| Crystal | Space group | Method | Remark | Result |
|---|---|---|---|---|
| monoclinic TiCs₃Te₃ | C2/m | r²SCAN | The state that began with all its spins parallel has moments of quite other sizes, and lies 26 meV per spin above this order in r2SCAN+rVV10, which is far less than in the model. So its spins don't follow the model, and none of these values can be relied on | mean spins by Hirshfeld partitioning (Ti) 0.50 μB |
| tetragonal FeMoTa₂ | P4/mmm | r²SCAN | With all its spins parallel, the crystal lies 7.2 meV per spin above this order in r2SCAN, which is far less than in the model. So its spins don't follow the model, and none of these values can be relied on | mean spins by Hirshfeld partitioning (Fe) 1.41 μB |